Computed values

At the HSE06 hybrid DFT level, a Mg monovacancy in cubic MgO (magnesium monoxide) (Fm-3m) (lowest-energy structure taken separately for each charge) (remark: the supercell may bias an open shell's anisotropy; not checked against measurements) shows a minimum dE_f/dε over defect orientations for biaxial tensile strain in the (001) plane, charge state 0 of -69 meV/%, a maximum dE_f/dε over defect orientations for biaxial tensile strain in the (001) plane, charge state 0 of -15 meV/%, a dE_f/dε for uniaxial stress ∥ [110] (ε > 0 in tension, q = 0, min. over orientations) of -33 meV/% and a strain derivative of the defect formation energy for uniaxial stress along [110] (tensile strain positive), charge state 0, maximum over defect orientations of -7 meV/%.